TaNbW2 [Imm2, no. 44] by PBEsol+DMFT → largest long-lived d-shell local moment in the paramagnetic state 0.000 μ_B, largest instantaneous d-shell magnetic moment 1.709 μ_B, quasiparticle mass enhancement 1.025
TaNiSi4 [R-3m, no. 166] by PBEsol+DMFT → largest long-lived d-shell local moment in the paramagnetic state 0.015 μ_B, largest instantaneous d-shell magnetic moment 0.965 μ_B, quasiparticle mass enhancement 1.012
MgPt2Ni [C2/m, no. 12] by PBEsol+DMFT → largest long-lived d-shell local moment in the paramagnetic state 0.332 μ_B, largest instantaneous d-shell magnetic moment 1.053 μ_B, quasiparticle mass enhancement 1.688
V3In [Pm-3n], on the lattice of Ta3In by PBEsol+DMFT → largest long-lived d-shell local moment in the paramagnetic state 1.379 μ_B, largest instantaneous d-shell magnetic moment 2.410 μ_B, quasiparticle mass enhancement 2.574
CuNi3Al4 [Cmmm, no. 65] by PBEsol+DMFT → largest long-lived d-shell local moment in the paramagnetic state 0.031 μ_B, largest instantaneous d-shell magnetic moment 0.925 μ_B, quasiparticle mass enhancement 1.115
V3W5 [Im-3m, no. 229] by PBEsol+DMFT → largest long-lived d-shell local moment in the paramagnetic state 0.072 μ_B, largest instantaneous d-shell magnetic moment 1.779 μ_B, quasiparticle mass enhancement 1.090
C14 Be2Mo by PBEsol+DMFT → largest long-lived d-shell local moment in the paramagnetic state 0.017 μ_B, largest instantaneous d-shell magnetic moment 1.713 μ_B, quasiparticle mass enhancement 1.064
MnPt4 [I4/m] by PBEsol+DMFT (remark: not the ground state) → largest long-lived d-shell local moment in the paramagnetic state 3.930 μ_B, largest instantaneous d-shell magnetic moment 4.038 μ_B
Na2LiRhH6 [Fm-3m, no. 225] by PBEsol+DMFT → largest long-lived d-shell local moment in the paramagnetic state 0.000 μ_B, largest instantaneous d-shell magnetic moment 1.046 μ_B
FePtNi4 [P2/m, no. 10] by PBEsol+DMFT → largest long-lived d-shell local moment in the paramagnetic state 2.629 μ_B, largest instantaneous d-shell magnetic moment 2.830 μ_B
BaCrNiAs2 [I-4m2, no. 119], (100) plane strained biaxially by +3.6%, remaining dimensions unchanged by PBEsol+DMFT → largest long-lived d-shell local moment in the paramagnetic state 2.624 μ_B, largest instantaneous d-shell magnetic moment 3.193 μ_B
CoAsS [Pmn21], +2.4% shear strain between [010] and [001] by PBEsol+DMFT → largest long-lived d-shell local moment in the paramagnetic state 0.047 μ_B, largest instantaneous d-shell magnetic moment 1.323 μ_B
SrCo2Ge2 [I4/mmm, no. 139] by PBEsol+DMFT → largest long-lived d-shell local moment in the paramagnetic state 0.141 μ_B, largest instantaneous d-shell magnetic moment 1.398 μ_B, quasiparticle mass enhancement 1.285
CoMn3Ni4 [P4/mmm, no. 123], +1.6% [110] uniaxial strain by PBEsol+DMFT (remark: not the ground state) → largest long-lived d-shell local moment in the paramagnetic state 2.384 μ_B, largest instantaneous d-shell magnetic moment 2.915 μ_B
Be5Ti [P6/mmm, no. 191] by PBEsol+DMFT → largest long-lived d-shell local moment in the paramagnetic state 0.202 μ_B, largest instantaneous d-shell magnetic moment 1.745 μ_B, quasiparticle mass enhancement 1.197
FeCd2Ag [P4/mmm, no. 123], (001) in-plane biaxial strain of +1% by PBEsol+DMFT → largest long-lived d-shell local moment in the paramagnetic state 2.265 μ_B, largest instantaneous d-shell magnetic moment 2.512 μ_B
Ti4ZnInO2 [P-6m2, no. 187], (10-10) in-plane biaxial strain of +1.2% by PBEsol+DMFT → largest long-lived d-shell local moment in the paramagnetic state 0.249 μ_B, largest instantaneous d-shell magnetic moment 1.644 μ_B, quasiparticle mass enhancement 1.298
BaMn2BiAs [I4mm, no. 107] by PBEsol+DMFT (remark: not the ground state) → largest long-lived d-shell local moment in the paramagnetic state 3.105 μ_B, largest instantaneous d-shell magnetic moment 3.354 μ_B
SrPdP [P-6m2, no. 187] by PBEsol+DMFT → largest long-lived d-shell local moment in the paramagnetic state 0.017 μ_B, largest instantaneous d-shell magnetic moment 0.671 μ_B, quasiparticle mass enhancement 1.017
D019 Fe3Ga [P6_3/mmc, no. 194], -0.8% [0001] uniaxial strain by PBEsol+DMFT → largest long-lived d-shell local moment in the paramagnetic state 1.455 μ_B, largest instantaneous d-shell magnetic moment 2.177 μ_B, quasiparticle mass enhancement 3.754
MnTiF6 [Fm-3m], +1% uniaxial strain along [111] by PBEsol+DMFT → largest long-lived d-shell local moment in the paramagnetic state 4.906 μ_B, largest instantaneous d-shell magnetic moment 4.915 μ_B
NiAgIn [Imma] by PBEsol+DMFT → largest long-lived d-shell local moment in the paramagnetic state 0.073 μ_B, largest instantaneous d-shell magnetic moment 0.967 μ_B, quasiparticle mass enhancement 1.294
MnGa [P2_13, no. 198], P = 10 GPa by PBEsol+DMFT → largest long-lived d-shell local moment in the paramagnetic state 2.439 μ_B, largest instantaneous d-shell magnetic moment 2.931 μ_B
LaTiSiGe2 [I-4m2, no. 119] by PBEsol+DMFT → largest long-lived d-shell local moment in the paramagnetic state 0.116 μ_B, largest instantaneous d-shell magnetic moment 1.638 μ_B, quasiparticle mass enhancement 1.077